Computed values

Within AM05, NbAlSc2O7 (C2/m, no. 12) (C2/m order with 0% unlike pairs) (remark: doubtful: it includes the strain energy of another functional's geometry) is found to have an energy relative to the Cm ordering of 82.50 meV atom⁻¹.

Sc4SiGe3 (Cm, no. 8) (Imm2 order) was studied in PET-OMAD-S (machine-learned potential), where its energy relative to the Cm ordering equals -0.380 meV atom⁻¹.

Within PBEsol+D3(BJ), AlIn3Se4 (Cm) (P1 order with 0% unlike pairs) (remark: doubtful: it includes the strain energy of another functional's geometry) is found to have an energy relative to the Cm ordering of 7.072 meV atom⁻¹.

NiPdRu2SiGe3 (P1, no. 1) (P1 order with 50% unlike pairs) was studied in HSE06 hybrid DFT (remark: doubtful: it includes the strain energy of another functional's geometry), where its energy relative to the Cm ordering equals -0.537 meV atom⁻¹.

ZrHfS2Se2 (P3m1, no. 156) was studied in r2SCAN meta-GGA (remark: doubtful: it includes the strain energy of another functional's geometry), where its energy relative to the Cm ordering equals 0.268 meV atom⁻¹.

Within DFT-LDA, NbTaC2 (C2/m, no. 12) (C2/m order) (remark: doubtful: it includes the strain energy of another functional's geometry) is found to have an energy relative to the Cm ordering of 0.660 meV atom⁻¹.

Hg2Zn2Cd2S3Se3 (P1, no. 1) (P1 order with 56% unlike pairs) was studied in HSE06 hybrid DFT (remark: doubtful: it includes the strain energy of another functional's geometry), where its energy relative to the Cm ordering equals -0.082 meV atom⁻¹.

Within GGA-PBEsol, ZnCu2GeSTe3 (Aem2, no. 39) is found to have an energy relative to the Cm ordering of 21.12 meV atom⁻¹.